Compound & Method & Remark & Theoretical insulator band gap [eV] \\
\hline
a-AlO₁.₂₉N₀.₁₄/Si & dielectric-dependent PBE0 & a learned potential made the glass; this method failed its lab check & 6.479 \\
a-AlN/Ge₇Sn & dielectric-dependent PBE0 & a learned potential made the glass; this method failed its lab check & 3.638 \\
a-Zr₀.₈P₀.₂O₁.₂₈N₀.₅₅/GaN & dielectric-dependent PBE0 & a learned potential made the glass & 4.434 \\
a-Sc₀.₇Hf₀.₃ON₀.₄₃/4H-SiC & dielectric-dependent PBE0 & a learned potential made the glass & 4.225 \\
a-Si₀.₈Ga₀.₂O₁.₉/GaP & dielectric-dependent PBE0 & a learned potential made the glass; this method failed its lab check & 8.220 \\
amorphous P0.6Al0.4O2.1 on GaN & dielectric-dependent PBE0 & a learned potential made the glass & 9.245 \\
a-Si₀.₈Al₀.₂O₁.₉/Si & dielectric-dependent PBE0 & a learned potential made the glass; this method failed its lab check & 8.976 \\
a-Ta₀.₆P₀.₄O₂.₅/GaN & dielectric-dependent PBE0 & a learned potential made the glass & 6.305 \\